Computed values

Q: What does harmonic transition-state theory on r²SCAN+rVV10//rev-vdW-DF2 give for the dissociation of adsorbed CH3OH into adsorbed CH3O and H on N(CH3)2-precovered Mo(110) (4.5 N(CH3)2 per nm²) (simulation cell of 1.12 nm² in the surface plane) (remark: the same calculation in rev-vdW-DF2 missed its lab check on clean surfaces' barriers; the layer rearranges into a higher form than its reference, and a lower one may exist)?
A: The base-10 logarithm of the forward reaction rate constant in s⁻¹ at 200 °C is 11.2, the base-10 logarithm of the forward reaction rate constant in s⁻¹ at 300 °C is 11.3, the base-10 logarithm of the forward reaction rate constant in s⁻¹ at 400 °C is 11.3 and the base-10 logarithm of the per-site reverse rate constant in s⁻¹ at 300 °C and unit coverages is -4.2.

Task: estimate the r²SCAN on HSE06 geometries result for Pt on Si's site next to Sn on Si's site in diamond cubic Si in Fd-3m (charge -1, spin 1/2, about C1 symmetry, nucleus: Si with 4 Si at 2.36 Å, 5.9 Å from the atom with the most spin, mean of 2 alike) (remark: sensitive to the k-mesh).
Answer: spin density integrated over the atom's Voronoi cell 0.033 electrons

Task: estimate the PBEsol on r²SCAN geometries result for Be(Si) in hexagonal NbSi2 in No. 180 (element-rich limits at μi = μi(pure element) or where a vacancy formation energy reaches zero, other compounds neglected) (remark: not checked against measurements).
Answer: solution energy of Be under Nb-rich conditions, relative to bulk Be -0.01 eV and solution energy of Be under Si-rich conditions, relative to bulk Be 0.97 eV

Q: What does RPBE give for diffusion of the Ti vacancy along the coherent interface of C54 TiSi2(001) with O-terminated α-quartz SiO2(0001) (1:1 surface cell match, 0.1° rotation, SiO2 strained by -2.9% and -3.4%, a < b < c setting) (remark: the same calculation in r2SCAN missed its lab check; an idealized interface)?
A: The energy change on moving the defect from bulk TiSi2 to the boundary (negative if energetically favourable) is -2.10 eV.

Q: What does dielectric-dependent r²SCAN hybrid on r²SCAN geometries give for Sb_As at the As core of the Lomer edge dislocation in cubic GaAs in No. 216 (Burgers vector 1/2⟨110⟩, line along ⟨110⟩, glide plane (001), core structure: 5/7 ring, one defect per 16.0 Å of line) (remark: the same calculation in r2SCAN missed its lab check in Si; the crystal between the cell's cores is strongly sheared)?
A: The dislocation binding energy of the defect with charge 0, positive if attractive is 0.41 eV.

Task: estimate the PBEsol result for In on Ni's site next to a vacancy of Ni in Ni in Fm-3m (in the lowest form on its migration path).
Answer: on-site magnetic moment of the solute -0.1 μ_B and total magnetization change on defect formation -2.8 μ_B

Task: estimate the binary-encounter-Bethe (BEB) theory on G0W0 levels//ωB97X-D3(BJ) result for gaseous XeF3 (name: xenon trifluoride) (remark: this method missed its lab check).
Answer: maximum total electron ionization cross section σ_max 8.11 Å²

Task: estimate the r²SCAN result for Pmc2₁ MgZnO2 with an Mo-for-Mg substitution level of 3.12% (6.6×10²⁰ cm⁻³) (ordered alloy, periodic array of neutral dopants, at the undoped r2SCAN lattice, site symmetry 1) (remark: not checked against measurements; another form is close in energy, and other methods may prefer it).
Answer: change in the Fermi level's height above the CBM on including SOC (rigid bands of the undoped host filled with as many electrons) 0.000 eV

Task: estimate the HSE06 result for interstitial Zn in zinc-blende SiGe in F-43m (an ordered alloy, charge +1, spin 1/2, about Td symmetry, nucleus: Si with 4 Ge at 2.40 Å, 7.22 Å from the atom with the most spin, mean of 4 alike) (remark: the isotropic part lacks core polarization).
Answer: A_iso(²⁹Si) -4.85 MHz and anisotropic ²⁹Si hyperfine constant b (A∥ = a + 2b) 0.00 MHz

Task: estimate the rev-vdW-DF2//r²SCAN+rVV10 result for the etch step NF3(g) → 2 F (each on 3 Ta) + NF (on 3 Ta) (NF3 breaking its N-F bond) on bare θ-TaN(0001), ending in Ta (0.89 nm² cell) (remark: not checked against measurements; the surface is metastable, as it has a lower form).
Answer: activation energy of the reverse reaction 10.85 eV

Q: What does r²SCAN give for an In atom (bonded to 5 O; 3.42 Å from the defect) at an O vacancy (charge +2; the missing O was bonded to 3 Ga; nearest metals Ga at 2.2 Å, Ga at 2.3 Å, Ga at 2.3 Å, Ga at 3.4 Å and In at 3.4 Å) in amorphous In-Ga-O with In:Ga = 1:5 (remark: such values missed their lab check, which had only other elements; a learned potential made the glass; the sign means little, as η is near 1)?
A: The ¹¹⁵In NQCC (C_Q) is 246 MHz and the asymmetry parameter of the nuclear quadrupole interaction is 0.94.

Q: What does HSE06 give for a vanadium atom occupying a Si lattice site neighboring F at an interstitial site in 4H-SiC (4H polytype, charge -1, spin 1/2, on the hexagonal site of Si, about Cs symmetry, nucleus: F with 2 Si at 1.87 to 1.88 Å and 1 V at 1.89 Å, part of the defect, 1.89 Å from the atom with the most spin) (remark: a mean over unlike nuclei or directions)?
A: The spin density integrated over the atom's Voronoi cell is 0.011 electrons and the p contribution to the site's PAW-sphere spin magnetisation is -0.004 electrons.

Q: What does HSE06 on r²SCAN geometries give for an O atom (bonded to 4 In; 3.43 Å from the defect) at interstitial H (charge +1; as a hydroxyl; nearest metals In at 2.5 Å, In at 2.6 Å, In at 2.6 Å, In at 3.0 Å and In at 3.4 Å) in amorphous In2O3 (remark: such values missed their lab check; a learned potential made the glass)?
A: The ¹⁷O QCC (C_Q) is 1.26 MHz.

Task: estimate the optB86b-vdW on r²SCAN geometries result for vacancy-mediated migration of Sn in cubic TaC in No. 225 (C sublattice, paired with V_C, rich limits at the elemental references or the onset of spontaneous vacancy formation, other compounds not considered) (remark: the same calculation in r2SCAN missed its lab check; diffusion in real samples may be far faster).
Answer: diffusion activation energy at the equilibrium vacancy concentration under Ta-rich conditions 3.06 eV and diffusion activation energy at the equilibrium vacancy concentration under C-rich conditions 3.66 eV

Q: What does r²SCAN give for an O atom (bonded to 1 Ga and 3 Zn; 3.18 Å from the defect) at an O vacancy with one H 4.2 Å away (charge -1; as H on metal; the missing O was bonded to 1 In and 3 Zn; the metals nearest to the vacant site are Ga at 1.5 Å, In at 1.8 Å, Zn at 2.5 Å, Zn at 2.6 Å and Zn at 3.3 Å) in a-In–Ga–Zn–O with cation ratio In:Ga:Zn = 1:1:4 (remark: such values missed their lab check; a learned potential made the glass; metals trap two of the electrons, and in HSE06 such forms are almost never as stable as charge +1)?
A: The ¹⁷O QCC (C_Q) is -2.56 MHz and the asymmetry parameter of the nuclear quadrupole interaction is 0.79.

Q: What does r²SCAN ΔSCF on r²SCAN+rVV10 geometries give for a Si atom (bonded to 3 H and N, and to Ru of the surface) of intact adsorbed SiH3(NEt2) on Ru(0001) with a quarter monolayer of atomic oxygen adsorbed at hcp hollows in a (2×2) arrangement (surface concentration Γ = 0.99 nm⁻²) (remark: not checked against measurements; at best metastable, as a reacted form is lower)?
A: The core-level Si 2p3/2 binding-energy shift (relative to Si bonded to 3 H and N in gaseous SiH3(NEt2), after adding the adsorbate-free surface's work function) is -0.83 eV, the initial-state part of the Si 2p3/2 shift (relative to Si bonded to 3 H and N in gaseous SiH3(NEt2), after adding the adsorbate-free surface's work function) is 1.68 eV and the final-state (screening) part of the Si 2p3/2 shift (relative to Si bonded to 3 H and N in gaseous SiH3(NEt2), after adding the adsorbate-free surface's work function) is -2.51 eV.

Q: What does optB88-vdW//rev-vdW-DF2 give for the reaction SiH3CH3* → SiH2CH3* + H* on Si-terminated CoSi2(111) precovered with 3.4 acac per nm² (1.49 nm² cell, acac: acetylacetonate) (remark: the same calculation in rev-vdW-DF2 missed its lab check on clean surfaces' barriers; the layer has a lower arrangement that the search missed)?
A: The ETS − E(gas-phase reactant) is 0.97 eV.

Task: estimate the LAK on r²SCAN geometries result for a Ga atom (bonded to 5 O at 1.82 to 2.28 Å) in amorphous Ga-Zn-O with Ga:Zn = 1:1 (melt-quench model no. 3, without defects) (remark: such values missed their lab check; a learned potential made the glass).
Answer: ⁷¹Ga quadrupolar coupling constant C_Q -29.6 MHz

Task: estimate the harmonic transition-state theory on rev-vdW-DF2 result for the reaction Rh(MeCp)(chd)* → Rh(MeCp)* + chd* on Rh(111) precovered with 7.6 O per nm² (1.57 nm² cell, chd: 1,3-cyclohexadiene) (remark: this method missed its lab check on clean surfaces' barriers; the layer has a lower arrangement that the search missed; the search may have missed a lower arrangement of the layer; any barrier to entering the layer is left out; DFT didn't follow the whole path; may be too fast, as any rise to the separated fragments isn't counted).
Answer: log10 of the reactive sticking probability at 300 °C, assuming no blocking by the layer -2.3

Task: estimate the transition-state theory on HSE06-D3(BJ) on r²SCAN+rVV10 geometries result for a single Ne atom on a pristine freestanding 1H-MoTe2 monolayer (remark: not checked against measurements; rough, by a factor of ten or more; no tunnelling).
Answer: per-pore rate of crossing the membrane barrier as log₁₀(r/s⁻¹), from the free gas at 25 °C and 1 bar -91.5 and per-pore rate of crossing the membrane barrier as log₁₀(r/s⁻¹), from the free gas at 400 °C and 1 bar -37.1

Q: What does transition-state theory on HSE06-D3(BJ)//r²SCAN+rVV10 with a ωB97M-V cluster correction give for the reaction O-H* + SiMe(OMe)3 + H2O → O-SiMe(OMe)2* + MeOH + H2O (first ligand exchange) on α-cristobalite SiO2(101) at a hydroxyl coverage of 4.9 nm⁻² (one OH per silanol Si) (periodic cell with a 1.63 nm² cross section) (remark: r2SCAN+rVV10 missed its lab check on barriers)?
A: The decadic logarithm of the unimolecular rate constant (s⁻¹) for reaction of the adsorbed complex at 100 °C is -6.6, the decadic logarithm of the unimolecular rate constant (s⁻¹) for reaction of the adsorbed complex at 200 °C is -2.9, the decadic logarithm of the unimolecular rate constant (s⁻¹) for reaction of the adsorbed complex at 300 °C is -0.5 and the decadic logarithm of the unimolecular rate constant (s⁻¹) for reaction of the adsorbed complex at 400 °C is 1.1.

Task: estimate the HSE06+D3(BJ)//r²SCAN+rVV10 result for Bi_4 on bare Ge(100)-p(2×2) with tilted (buckled) dimers (unreacted with the surface) (remark: the same calculation in r2SCAN+rVV10 missed its lab check).
Answer: E(heaped or upright) − E(flat-lying) 0.37 eV

Task: estimate the DD-r²SCAN result for the Li(Ga)-Zn(Ga) associate in beta-Ga2O3 in No. 12 (lowest-energy configuration for each charge state) (remark: the pair may not be bound; the supercell may bias an open shell's anisotropy; not checked against measurements).
Answer: P_min (q = -2, EF at VBM), lowest principal value of the elastic dipole tensor Pij (P > 0 for expansion) 6.0 eV, intermediate principal value of the elastic dipole tensor (positive = expansive) for charge state -2, Fermi level at the VBM 7.6 eV and highest principal component of the elastic dipole tensor, P_max (charge state -2, Fermi level at the valence band maximum, positive for expansion of the host) 9.1 eV

Task: estimate the result of a mean-field microkinetic model on r²SCAN+rVV10//rev-vdW-DF2 (worse than guessing on published processes) for thermal ALD of PtSi on Si-terminated PtSi(011) (axes b < a < c) from Pt(CH3)2(cod), then Si2Cl6, then H2 (doses: 10 Pa for 2 s then 100 Pa for 10 s then 100 Pa for 10 s, with 5 s purges, cod: 1,5-cyclooctadiene) (remark: this model missed its lab check; growth from the precursor alone may be false; the model has no sink for the precursor's carbon, so any that stays limits growth; some by-products' volatility is assumed; no growth of PtSi; that may be false, as this functional puts deposition too far uphill).
Answer: net Pt GPC at 300 °C 0.00 atoms/nm² and net Si GPC at 300 °C 0.00 atoms/nm²